DFT results

antifluorite potassium sulphide was studied in the Bethe-Salpeter equation (on r²SCAN's bands), where its total oscillator strength of the lowest bright exciton equals 3.77 per nm³, its polarization-maximized oscillator strength of the lowest bright excitonic transition equals 3.8 per nm³, its BSE binding energy of the lowest singlet exciton equals 0.702 eV, its energy separation from S1 to the first bright excitonic state equals 0.000 meV and its energy difference ΔE between the first non-dark singlet state and the lowest singlet state equals 0.000 meV.

Within the Bethe-Salpeter equation (on r²SCAN's bands), B2InO6Y [R-3] is found to have a total oscillator strength of the lowest bright exciton of 1.75 per nm³, an E(S1) − E(T1) of 146.8 meV, a polarization-maximized oscillator strength of the lowest bright excitonic transition of 2.6 per nm³, a BSE binding energy of the lowest singlet exciton of 0.653 eV, an energy separation from S1 to the first bright excitonic state of 0.000 meV and an energy difference ΔE between the first non-dark singlet state and the lowest singlet state of 0.000 meV.

Within the Bethe-Salpeter equation (on r²SCAN's bands), Cs2TlYCl6 [Fm-3m] is found to have a total oscillator strength of the lowest bright exciton of 1.37 per nm³, an E(S1) − E(T1) of 548.4 meV, a BSE binding energy of the lowest singlet exciton of 0.786 eV and an energy separation from S1 to the first bright excitonic state of 0.000 meV.

Within the Bethe-Salpeter equation (on r²SCAN's bands), gallium arsenate [C222_1] is found to have a total oscillator strength of the lowest bright exciton of 1.52 per nm³, an E(S1) − E(T1) of 354.7 meV, a polarization-maximized oscillator strength of the lowest bright excitonic transition of 4.6 per nm³, a BSE binding energy of the lowest singlet exciton of 0.877 eV, an energy separation from S1 to the first bright excitonic state of 571 meV and an energy difference ΔE between the first non-dark singlet state and the lowest singlet state of 209 meV.

GeF2 [P212121] was studied in the Bethe-Salpeter equation (on r²SCAN's bands), where its total oscillator strength of the lowest bright exciton equals 8.06 per nm³, its E(S1) − E(T1) equals 1169.7 meV, its BSE binding energy of the lowest singlet exciton equals 1.152 eV and its energy separation from S1 to the first bright excitonic state equals 92 meV.

beta-selenium dioxide was studied in the Bethe-Salpeter equation (on r²SCAN's bands), where its total oscillator strength of the lowest bright exciton equals 3.61 per nm³, its E(S1) − E(T1) equals 481.8 meV, its BSE binding energy of the lowest singlet exciton equals 1.246 eV and its energy separation from S1 to the first bright excitonic state equals 0.000 meV.

Within the Bethe-Salpeter equation (on r²SCAN's bands), Hg2CdCl4 [C2/m] is found to have a total oscillator strength of the lowest bright exciton of 5.32 per nm³, an E(S1) − E(T1) of 340.0 meV, a polarization-maximized oscillator strength of the lowest bright excitonic transition of 16.0 per nm³, a BSE binding energy of the lowest singlet exciton of 0.575 eV and an energy separation from S1 to the first bright excitonic state of 289 meV.

ordered Ba0.5Ca0.5I2 [P2/c] was studied in the Bethe-Salpeter equation (on r²SCAN's bands), where its total oscillator strength of the lowest bright exciton equals 0.19 per nm³, its E(S1) − E(T1) equals 58.3 meV, its BSE binding energy of the lowest singlet exciton equals 0.746 eV and its energy separation from S1 to the first bright excitonic state equals 0.000 meV.

AlH6I3N2 [C2/m] was studied in the Bethe-Salpeter equation (on r²SCAN's bands), where its total oscillator strength of the lowest bright exciton equals 0.56 per nm³, its E(S1) − E(T1) equals 302.7 meV, its polarization-maximized oscillator strength of the lowest bright excitonic transition equals 1.7 per nm³, its BSE binding energy of the lowest singlet exciton equals 0.813 eV and its energy separation from S1 to the first bright excitonic state equals 0.000 meV.

strontium hydroxyfluoride [Pmn2_1] was studied in the Bethe-Salpeter equation (on r²SCAN's bands), where its total oscillator strength of the lowest bright exciton equals 1.83 per nm³, its E(S1) − E(T1) equals 218.3 meV, its BSE binding energy of the lowest singlet exciton equals 1.323 eV and its energy separation from S1 to the first bright excitonic state equals 0.000 meV.

O7Sr3Zr2 [I4/mmm] was studied in the Bethe-Salpeter equation (on r²SCAN's bands), where its total oscillator strength of the lowest bright exciton equals 0.12 per nm³, its E(S1) − E(T1) equals 4.5 meV, its polarization-maximized oscillator strength of the lowest bright excitonic transition equals 0.2 per nm³, its BSE binding energy of the lowest singlet exciton equals 0.396 eV, its energy separation from S1 to the first bright excitonic state equals 106 meV and its energy difference ΔE between the first non-dark singlet state and the lowest singlet state equals 89 meV.

Within the Bethe-Salpeter equation (on r²SCAN's bands), Ge2ClF3 [C2221] is found to have a total oscillator strength of the lowest bright exciton of 3.68 per nm³, an E(S1) − E(T1) of 654.9 meV, a BSE binding energy of the lowest singlet exciton of 0.761 eV and an energy separation from S1 to the first bright excitonic state of 0.000 meV.

Within the Bethe-Salpeter equation (on r²SCAN's bands), ClO4SSc [P4/nmm] is found to have a total oscillator strength of the lowest bright exciton of 3.06 per nm³, an E(S1) − E(T1) of 132.8 meV, a polarization-maximized oscillator strength of the lowest bright excitonic transition of 9.2 per nm³, a BSE binding energy of the lowest singlet exciton of 1.597 eV, an energy separation from S1 to the first bright excitonic state of 176 meV and an energy difference ΔE between the first non-dark singlet state and the lowest singlet state of 176 meV.

Within the Bethe-Salpeter equation (on r²SCAN's bands), Ba3SrNb2O9 [P63/mmc] is found to have a total oscillator strength of the lowest bright exciton of 0.13 per nm³, an E(S1) − E(T1) of 95.5 meV, a polarization-maximized oscillator strength of the lowest bright excitonic transition of 0.2 per nm³, a BSE binding energy of the lowest singlet exciton of 1.170 eV, an energy separation from S1 to the first bright excitonic state of 263 meV and an energy difference ΔE between the first non-dark singlet state and the lowest singlet state of 263 meV.

Within the Bethe-Salpeter equation (on r²SCAN's bands), uranyl fluoride [R-3m] is found to have a total oscillator strength of the lowest bright exciton of 1.14 per nm³, an E(S1) − E(T1) of 675.8 meV, a BSE binding energy of the lowest singlet exciton of 3.732 eV and an energy separation from S1 to the first bright excitonic state of 2045 meV.

rubidium hexafluoroarsenate [R-3] was studied in the Bethe-Salpeter equation (on r²SCAN's bands), where its total oscillator strength of the lowest bright exciton equals 2.00 per nm³, its E(S1) − E(T1) equals 426.6 meV, its polarization-maximized oscillator strength of the lowest bright excitonic transition equals 3.0 per nm³, its BSE binding energy of the lowest singlet exciton equals 3.547 eV and its energy separation from S1 to the first bright excitonic state equals 1082 meV.

Within the Bethe-Salpeter equation (on r²SCAN's bands), GaNaOSe [Pmc2_1] is found to have a total oscillator strength of the lowest bright exciton of 1.48 per nm³, an E(S1) − E(T1) of 50.9 meV, a polarization-maximized oscillator strength of the lowest bright excitonic transition of 4.4 per nm³, a BSE binding energy of the lowest singlet exciton of 0.255 eV, an energy separation from S1 to the first bright excitonic state of 0.000 meV and an energy difference ΔE between the first non-dark singlet state and the lowest singlet state of 0.000 meV.

ClMgO2Sb [P2_1/m] was studied in the Bethe-Salpeter equation (on r²SCAN's bands), where its total oscillator strength of the lowest bright exciton equals 1.49 per nm³, its E(S1) − E(T1) equals 433.0 meV, its polarization-maximized oscillator strength of the lowest bright excitonic transition equals 4.5 per nm³, its BSE binding energy of the lowest singlet exciton equals 0.587 eV and its energy separation from S1 to the first bright excitonic state equals 22 meV.

Na3VO3S [R3c] was studied in the Bethe-Salpeter equation (on r²SCAN's bands), where its total oscillator strength of the lowest bright exciton equals 1.07 per nm³, its E(S1) − E(T1) equals 298.3 meV, its polarization-maximized oscillator strength of the lowest bright excitonic transition equals 3.2 per nm³, its BSE binding energy of the lowest singlet exciton equals 2.234 eV, its energy separation from S1 to the first bright excitonic state equals 385 meV and its energy difference ΔE between the first non-dark singlet state and the lowest singlet state equals 111 meV.